Pt substituting for Au (next to 2 Au, 2 In and 3 Sn) in Au4InSn2 in Pbam (1 out of 16) was studied in PBEsol, where its energy of substitution equals -0.38 eV. Within optB88-vdW, Sr substituting for La (site 2 of 2) in La5GaTe8 in I-4 (1 out of 10) (remark: doubtful: it includes the strain energy of another functional's geometry) is found to have an energy of substitution of 0.76 eV. Within SevenNet-0 (machine-learned potential), Br substituting for Te in 1T-PdTe2 (1 out of 18) is found to have an energy of substitution of -0.15 eV. Within PET-OMat-S (machine-learned potential), Mn substituting for Co in RuCoCu2 in P4/mmm (1 out of 9) is found to have an energy of substitution of -0.40 eV. Lu substituting for Ti in L12 TiPt3 in Pm-3m (1 out of 8) was studied in LDA (remark: doubtful: it includes the strain energy of another functional's geometry), where its energy of substitution equals -1.02 eV. Sb substituting for C in Sc4C3 in I-43d (1 out of 12) was studied in LDA (remark: doubtful: it includes the strain energy of another functional's geometry), where its energy of substitution equals 2.32 eV. Sc substituting for Ti in TiMnCoPt in F-43m (1 out of 8) was studied in PBEsol, where its energy of substitution equals -0.16 eV. S substituting for Te in BeTe in P4_2/mnm (1 out of 16) was studied in SevenNet-l3i5 (machine-learned potential), where its energy of substitution equals -0.92 eV. N substituting for O (site 1 of 2) in 9R-BaRuO3 in R-3m (1 in 18) was studied in r²SCAN, where its energy of substitution equals 2.34 eV. F substituting for S in NbS in P-3m1 (1 out of 18) was studied in SevenNet-l3i5 (machine-learned potential), where its energy of substitution equals -0.95 eV. Within MS1, Sn substituting for Ga in Sc6InGa in P4/mmm (1 out of 4) (remark: doubtful: it includes the strain energy of another functional's geometry) is found to have an energy of substitution of -0.53 eV. Within HSE06, Pb substituting for In in ZrZnInAl in Pmmm (1 in 8) is found to have an energy of substitution of 0.94 eV. Pb substituting for Bi in BaPd4Bi2 in P4_2/mnm (1 out of 8) was studied in HSE06, where its energy of substitution equals 0.27 eV. Within PBEsol, Al substituting for Zn in Ba3Au2Zn2P4 in P-3m1 (1 out of 8) is found to have an energy of substitution of -0.13 eV. Na substituting for In in B1 InSe (1 out of 16) was studied in OFR2 (remark: doubtful: it includes the strain energy of another functional's geometry), where its energy of substitution equals -1.51 eV. Zn substituting for Ni in YNiIn2 in Cmcm (1 in 8) was studied in HSE06, where its energy of substitution equals 0.47 eV. Within r²SCAN, Cd substituting for In in RhPdIn2 in P4/mmm (1 out of 16) is found to have an energy of substitution of 0.11 eV. Within r2SCAN-L, Sb substituting for Pt in PtTeCl2 in P21/m (1 in 8) (remark: doubtful: it includes the strain energy of another functional's geometry) is found to have an energy of substitution of 0.91 eV. Within SG4, In substituting for Mg in SrMg2Cu2Sn2 in R-3m (1 out of 8) (remark: doubtful: it includes the strain energy of another functional's geometry) is found to have an energy of substitution of 0.49 eV. Within PBEsol+D3(BJ), P substituting for Te (site 1 of 2) in Al2Te2BrI in Cm (1 out of 12) (remark: doubtful: it includes the strain energy of another functional's geometry) is found to have an energy of substitution of 1.37 eV. Within PBEsol, C substituting for N in Hf2GeN in P6_3/mmc (1 out of 8) is found to have an energy of substitution of 1.07 eV. Within r2SCAN+SOC, Lu substituting for Mg in rock-salt MgSe (1 out of 27) (remark: doubtful) is found to have an energy of substitution of -0.22 eV. Within HSE06, Bi substituting for Sr in tetragonal SrTiO3 in I4/mcm (1 in 8) (remark: doubtful: it includes the strain energy of another functional's geometry) is found to have an energy of substitution of 6.43 eV. Within optB88-vdW, Ge substituting for Sb in Sr4SbP2 in I-42d (1 out of 4) (remark: doubtful: it includes the strain energy of another functional's geometry) is found to have an energy of substitution of 1.38 eV. Hg substituting for Cd in stannite Cu2CdGeSe4 in I-42m (1 in 5) was studied in HSE06 (remark: doubtful: it includes the strain energy of another functional's geometry), where its energy of substitution equals 0.86 eV. Cu substituting for Co in HfCoSi in P4/nmm (1 out of 8) was studied in WC (remark: doubtful: it includes the strain energy of another functional's geometry), where its energy of substitution equals 0.95 eV. Within SG4, Hf substituting for La (site 1 of 2) in MgLa3In12 in P4/mmm (1 out of 6) (remark: doubtful: it includes the strain energy of another functional's geometry) is found to have an energy of substitution of 1.82 eV. Nb substituting for Ta (site 3 of 3) in HfTa3C3 in R3m (1 out of 12) was studied in SevenNet-0 (machine-learned potential), where its energy of substitution equals 0.14 eV. Within LDA, Zn substituting for Ge (next to 4 Ni, 4 Pd and 1 Ti) in TiPdNi2Ge2 in P4mm (1 out of 8) (remark: doubtful: it includes the strain energy of another functional's geometry) is found to have an energy of substitution of 0.69 eV. Within PBEsol, Al substituting for Sn in AuSn2 in C2/c (1 out of 16) is found to have an energy of substitution of 0.14 eV. Within PBEsol, Fe substituting for Ti (6-fold site) in Ti4Cu2O in Fd-3m (1 in 16) is found to have an energy of substitution of 0.72 eV. Within PBEsol, Sn substituting for W in BaWO4 in C2/c (1 out of 4) is found to have an energy of substitution of 7.86 eV.